We ran DFT-r2SCAN on cleavage through a sheet of Si on Ge sites in the (100) plane of cubic germanium [Fd-3m] (silicon sheet concentration 1.55/nm², equivalent to 1 in every 4 primitive planar cells, neutral supercell, split at an interlayer distance of 1.42 Å) (remark: not checked against measurements) and found that its W_sep(with Si) − W_sep(pure) per Si atom for rigid cleavage is 0.52 eV, its maximum traction under rigid separation is 24.9 GPa and its relative change in peak traction with respect to the pure crystal is 4.1 %.